Task: estimate the DD-PBE0 on r²SCAN geometries result for an extra Ru atom in amorphous HfAl2O5 (charge 0, mean over cells' lowest sites) (remark: not checked against measurements; a learned potential made the glass; the glass settled further in some cells).
Answer: solution energy (against a free Ru atom) -1.83 eV